First-principles data

According to ωB97M-V/SMD//B3LYP-D4, the aqueous cleavage of the Sn-O bond of Sn(OH)3-OZn(OH)(H2O)2 (a cluster model of an oxide of In, Ga, Zn or Sn, such as IGZO or ITO) by H2O2 (keeping its O-O bond) (3 extra explicit H2O, [etchant] = 1 M, incoming ligand coordinates to the metal first) (remark: this method missed its lab check; the change with temperature is unreliable; the metal has fewer neighbors than in many solids, so may react far more easily than its film; the metal may hold too few waters; ωB97M-V's barriers on metals are below measured ones; forms with a further bridge, which can be much lower, were left out) has a Gibbs free energy of activation ΔG‡ at 80 °C for the greatest climb from the reactants or any previously reached minimum of 52.0 kJ mol⁻¹ and a per-bond log10 TST rate (rate in s⁻¹) for 1 M etchant at T = 80 °C of 5.2. According to DFT-PBEsol, Lu-substituted Pbca Hf0.5Zr0.5O2 (antipolar orthorhombic), Lu/(all cations) = 6.25%, compensating O vacancy site fraction = 1.56% (film constrained in plane to the (001) net of the polar phase, biaxially strained by +2%, own lowest-energy orientation, alloy modeled by one Hf15Zr15Lu2O63 SQS) (remark: not checked against measurements) has a shortest pseudocubic lattice parameter of 4.943 Å, a second-longest pseudocubic lattice parameter of 5.146 Å and a largest pseudocubic lattice parameter of 5.353 Å. At the harmonic transition-state theory on RPBE//rev-vdW-DF2 level, the formation of 2 carbon adatoms from surface-bound C2 on the Al-terminated (100) facet of NiAl (remark: the saddle has no imaginary mode on a rigid slab) shows a log10 k_fwd (s⁻¹) at 200 °C of -9.2, a log10 k_fwd (s⁻¹) at 300 °C of -5.3, a log10 k_fwd (s⁻¹) at 400 °C of -2.5 and a common logarithm of the rate constant of the back reaction in s⁻¹ per site, at 300 °C and unit coverages of -14.8. According to RPBE//r2SCAN+rVV10, the reaction 1/2 N2(g) → N(surface) on rearranged bare-surface C54-TiSi2(001) with 11.5 N atoms per nm² adsorbed (1.57 nm² surface cell) (remark: not checked against measurements; a rebuilt layer, which a real surface needn't reach) has an average ΔE of reaction over the coverage range from zero to the present coverage of -1.01 eV and a mean energy of reaction for raising the coverage from 7.7 per nm² to this value of -1.14 eV.